Computed values

crystal & symmetry & theory & result \\
\hline
CuZn(SO₄)₂ & P2₁/c & r2SCAN meta-GGA & rms displacement of S along the a axis at 298 K 0.075 Å; square root of the b-axis mean-square displacement of S at 298 K 0.070 Å; root-mean-square displacement of sulfur along the c axis at 298 K 0.074 Å; rms displacement of O along the a axis at 298 K 0.104 Å; square root of the b-axis mean-square displacement of O at 298 K 0.101 Å; root-mean-square displacement of oxygen along the c axis at 298 K 0.096 Å \\
Rb₂NaVOF₅ & I4mm & r²SCAN+U & root-mean-square displacement of rubidium along the c axis at 298 K 0.116 Å; Rb RMS displacement ⊥ c at 298 K 0.115 Å; root-mean-square displacement of sodium along the c axis at 298 K 0.106 Å; Na RMS displacement ⊥ c at 298 K 0.104 Å; root-mean-square displacement of vanadium along the c axis at 298 K 0.084 Å; V RMS displacement ⊥ c at 298 K 0.082 Å \\
LaZrO₂N & Pnma & r2SCAN meta-GGA & rms displacement of La along the a axis at 298 K 0.090 Å; square root of the b-axis mean-square displacement of La at 298 K 0.072 Å; root-mean-square displacement of lanthanum along the c axis at 298 K 0.084 Å; rms displacement of Zr along the a axis at 298 K 0.060 Å; square root of the b-axis mean-square displacement of Zr at 298 K 0.066 Å; root-mean-square displacement of zirconium along the c axis at 298 K 0.059 Å \\
SrCo₂Al₉ & P6/mmm & r2SCAN meta-GGA & root-mean-square displacement of strontium along the c axis at 298 K 0.089 Å; Sr RMS displacement ⊥ c at 298 K 0.133 Å; root-mean-square displacement of cobalt along the c axis at 298 K 0.062 Å; Co RMS displacement ⊥ c at 298 K 0.062 Å; root-mean-square displacement of aluminum along the c axis at 298 K 0.079 Å; Al RMS displacement ⊥ c at 298 K 0.083 Å \\
MnSnTe₂ & R3̄m & r²SCAN+rVV10 & root-mean-square displacement of manganese along the c axis at 298 K 0.124 Å; Mn RMS displacement ⊥ c at 298 K 0.114 Å; root-mean-square displacement of tin along the c axis at 298 K 0.116 Å; Sn RMS displacement ⊥ c at 298 K 0.115 Å; root-mean-square displacement of tellurium along the c axis at 298 K 0.105 Å; Te RMS displacement ⊥ c at 298 K 0.102 Å \\
Sr₂Al₂SiO₇ & P2₁ & r2SCAN meta-GGA & rms displacement of Sr along the a axis at 298 K 0.079 Å; square root of the b-axis mean-square displacement of Sr at 298 K 0.084 Å; root-mean-square displacement of strontium along the c axis at 298 K 0.084 Å; rms displacement of Al along the a axis at 298 K 0.071 Å; square root of the b-axis mean-square displacement of Al at 298 K 0.066 Å; root-mean-square displacement of aluminum along the c axis at 298 K 0.066 Å \\
Sr4HfZr3O12 & P-1 & r2SCAN meta-GGA & rms displacement of Zr along the a axis at 298 K 0.057 Å; square root of the b-axis mean-square displacement of Zr at 298 K 0.057 Å; root-mean-square displacement of zirconium along the c axis at 298 K 0.058 Å; rms displacement of O along the a axis at 298 K 0.086 Å; square root of the b-axis mean-square displacement of O at 298 K 0.091 Å; root-mean-square displacement of oxygen along the c axis at 298 K 0.090 Å \\
Ca3MoO6 & P21/c & r2SCAN meta-GGA & rms displacement of O along the a axis at 298 K 0.093 Å; square root of the b-axis mean-square displacement of O at 298 K 0.089 Å; root-mean-square displacement of oxygen along the c axis at 298 K 0.099 Å \\